Computed values

Ru-for-Al substitution at the Σ9 (221)[1-10] STGB of CsCl-type NiAl, 1 solute atom per 0.74 nm² by r²SCAN (remark: not checked against measurements) => segregation energy at the most stable site, relative to a substitutional site in bulk NiAl (negative = favorable segregation) -0.97 eV